With HSE06 hybrid DFT, we obtain for an ultrathin sheet of platinum(IV) sulfide (PtS2) an EA of 4.35 eV. Experiment gives LaGaO3 (orthorhombic perovskite, Pnma) a band gap of 4.4 eV. With HSE06+D3(BJ), we obtain for lanthanum gallate (LaGaO3) (Pm-3m) a calculated energy gap of 4.77 eV. With DFT (PBE), we obtain for half-Heusler lanthanum platinum bismuthide (F-43m) an E_f of -1.05 eV per atom. With HSE06 hybrid DFT, we obtain for a sheet of GeBrI (two layers, turned 180°, I over Ge) a calculated energy gap of 2.70 eV. Calculations on a sheet of PtSSe (two layers, turned 180°, Se over S) with LDA (VWN) yield a calculated energy gap of 0.83 eV. Calculations on Ga4N2AsP (P2_1) (m/n superlattice, m = 2, n = 2) with optB88-vdW yield an average volume per atom of 16.6 Å^3/atom. Calculations on TiMoSiGe (P-6m2) (m/n superlattice, m = 2, n = 2) with PET-OMAD-S (machine-learned potential) yield a K0 of 147 GPa. With r2SCAN+rVV10, we obtain for MnFe3Ni3Co (Amm2) (m/n superlattice, m = 1, n = 1) a total magnetic moment per atom of 2.10 μB/atom. With PET-OMat-S (machine-learned potential), we obtain for MoNiCuIr (Pmmm) an E_f of 0.08 eV per atom. Calculations on Pd3CoSeSTe2 (P3m1) (1 + 1 superlattice) with DFT (PBE) yield a near-Fermi-level density of states (DOS, window half-width ≈ 0.4 eV) of 0.695 states/eV per atom. Calculations on Mo2AsPO (P2/m) (m/n superlattice, m = 1, n = 1) with DFT (PBEsol) yield an average distance between As and its 4 nearest neighbours of 2.535 Å and an average distance between P and its 4 nearest neighbours of 2.414 Å. Calculations on MgCdTe2 (P-4m2) with DFT (PBEsol) yield a hole effective mass mh* harmonically averaged over directions of 0.278 m_e. With WC, we obtain for HfTiCN (Pm) (m/n superlattice, m = 2, n = 2) a near-Fermi-level density of states (DOS, window half-width ≈ 0.4 eV) of 0.325 states/eV per atom. With DFT (PBEsol), we obtain for ordered CsMg0.5Cd0.5Br3 (P-6m2) (m/n superlattice, m = 2, n = 2) an E_f of -1.62 eV per atom. Calculations on an ultrathin sheet of calcium chloride (CaCl2) (bilayer, 0° twist, Cl atop Cl) with r2SCAN+D3(BJ) yield an EA of 2.26 eV. Calculations on HfZrN (P-42_1m) (m/n superlattice, m = 2, n = 2) with SevenNet-l3i5 (machine-learned potential) yield a shear modulus (VRH average) of 56.49 GPa, an isotropic Young's modulus in the Voigt–Reuss–Hill (VRH) scheme of 152.7 GPa and a ν (Hill average) of 0.351. With HSE06+D3(BJ), we obtain for an ultrathin sheet of ordered In0.5Ga0.5S0.5Se0.5 (remark: doubtful) an EA of 4.05 eV. With r2SCAN+D4, we obtain for ordered Zn0.5Cd0.5CO3 (R32) (m/n superlattice, m = 2, n = 2) a calculated energy gap of 3.89 eV. Calculations on SbAlNAs (P3m1) with DFT (PBEsol) yield a density of 4.899 g/cm3, a mean NN distance of 2.146 Å, a length of lattice vector a of 3.964 Å, a c-axis lattice parameter of 5.919 Å and an average distance between Sb and its 3 nearest neighbours of 2.316 Å. Calculations on Ag2CuAuPd2Sn2 (Pm) (m/n superlattice, m = 1, n = 1) with AM05 (remark: doubtful: it relaxed to a cell whose proportions differ from the given one's by over 8%) yield an E_f of -0.19 eV per atom. With rSCAN, we obtain for PbSnSeS (P4/mmm) (remark: doubtful: it includes the strain energy of another functional's geometry) an E_f of -0.52 eV per atom. With PBE+D3(BJ), we obtain for TaWSe2S2 (P3m1) (m/n superlattice, m = 4, n = 4) a density of 8.431 g/cm3, a mean NN distance of 2.501 Å, a length of lattice vector a of 3.286 Å, a c-axis lattice parameter of 24.73 Å, an average distance between S and its 3 nearest neighbours of 2.450 Å and an average distance between Se and its 3 nearest neighbours of 2.552 Å. Calculations on ordered EuSe0.5Te0.5 (P4/mmm) with PET-OMat-S (machine-learned potential) yield an E_f of -1.85 eV per atom. Calculations on an ultrathin sheet of molybdenum ditelluride (MoTe2) (double layer, 180° relative rotation, Te facing a hollow of the other layer) with HSE06@PBE yield an ionization potential of 4.97 eV.